Computed values

Q: What does PBEsol give for PtPdPb4 (P4/mmm)?
A: The K$_{0}$ is 81 GPa.

Task: estimate the MACE-MPA-0 (machine-learned potential) result for Cr2 Mo1 N4 V1 (No. 156).
Answer: atomic volume 9 Å3/atom

Q: What does HISS give for NbVW (P-3m1) (+1.8% shear strain between [0001] and [1-100]) (remark: doubtful: it relaxed to a cell whose proportions differ from the given one's by over 8%)?
A: The computed band gap E$_{g}$ is 0.0 eV.

Q: What does OFR2 give for ordered In$_{0.4}$Ga$_{0.2}$Al$_{0.4}$As (No. 119)?
A: The ΔE$_{f}$ is -0.4 eV per atom.